Calculated properties

Crystal, Case, Method, Remark, Result
amorphous In-Zn mixed oxide with a molar In-to-Zn ratio of 2:1, "O atom (of a hydroxyl; neighbours Zn at 2.03 Å (which has 5 O), Zn at 2.05 Å (4 O), Zn at 2.18 Å (6 O); H at 0.971 Å; 0.97 Å from the defect) at interstitial H (charge -1; as a hydroxyl; nearest metals Zn at 2.4 Å, Zn at 2.5 Å, Zn at 2.5 Å, Zn at 2.6 Å and In at 3.0 Å)", r2SCAN, "such values missed their lab check; a learned potential made the glass; it may ionize in a larger cell; metals trap two of the electrons, and in HSE06 such forms are almost never as stable as charge +1", ¹⁷O quadrupole coupling C_Q (eQV_zz/h) -5.70 MHz; quadrupolar asymmetry parameter ηQ 0.49
amorphous Ga-Zn mixed oxide with a molar Ga-to-Zn ratio of 1:2, "O atom (bonded to 1 Ga and 2 Zn at 1.82 to 1.92 Å), non-defective cell, melt-quench realization 7", r2SCAN with semicore states, such values missed their lab check; a learned potential made the glass, ¹⁷O quadrupole coupling C_Q (eQV_zz/h) 5.69 MHz